First-principles data

crystal, space group, theory, energy of mixing from InGaP2 and InGaAs2 in the I-42d structure [meV/atom]
In2Ga2AsP3, "C2, #5", DFT (LDA), 2.899
InGaAsP, "Cc, #9", r2SCAN+D3(BJ), 2.857